PBEsol predicts that ordered Ge0.75Si0.25 (P-4m2) (biaxial ε∥ = +3%, (001) plane) has an incompressibility of 62 GPa.
PET-MAD-S 1.6 (machine-learned potential) gives ordered AlP0.5As0.5 (P-4m2) (under biaxial strain of +2% in the (001) plane, other dimensions fixed) a strain-induced change in total energy of 8.577 meV atom⁻¹ and an average in-plane stress (σxx + σyy)/2 (tensile > 0) of 3.048 GPa.